Q: What does r²SCAN give for Mn substituting for Ni at the (101) twin boundary in MnP-type NiSi (one solute atom per 1.01 nm²) (remark: not checked against measurements)?
A: The solute binding energy at the most stable site relative to a substitutional site in bulk NiSi, negative if bound is -0.04 eV.